DFT results

At the r2SCAN meta-GGA level, Mg2ZnHg7S6Se4 (C2) shows a hole mass (harmonic mean over directions) of 0.175 m_e and an energy of mixing from MgZn4S3Se2 and MgHg4S3Se2 in the I-4m2 structure of -0.056 meV/atom.

According to MACE-MPA-0 (machine-learned potential), NbVSb4 (No. 8) (remark: without LO-TO splitting) has a top optical phonon of 220 cm-1.

At the HISS level, a Sc2CrF8(110) slab (No. 12) (t_film = 10.2 Å) shows an ionization energy of 8.29 eV.

According to DFT (PBEsol), neutral V_{Ti} (site 3 of 3) in Ti5Ta3C4 (No. 160) (24-atom supercell) (remark: doubtful: the average over energy may be far from the value at the Fermi level itself, and can even change the other way) has a density of states within about 0.4 eV of the Fermi level of 0.601 states/eV per atom.